Simulation summary

Crystal & System & Method & Remark & Overall barrier (largest rise from any state to a later one, desorption included) [eV] \\
\hline
a-SiO$_{2}$ slab carrying 1.4 free OH per nm² of surface & etch step (*O)3SiF + HF(g) + NH3(g) → (*O)2SiF2 + *OH + NH3(g) (HF breaking the Si-O back bond, with NH3 as the proton's relay), fourfold-coordinated Si, initially 1.58 Å from F and 1.62/1.64/1.66 Å from its O neighbors, 1.66 Å bond dissociates, 1.45 nm² simulation cell & rev-vdW-DF2//r2SCAN+rVV10 & r2SCAN+rVV10 missed its lab check on barriers; a barrierless path may exist; a higher saddle may lie on the way; one patch of a glass that a learned potential made; one site of one small amorphous model; other bonds change too; the saddle covers only a later part of the step; the surface is metastable, as it has a lower form & 0.60 \\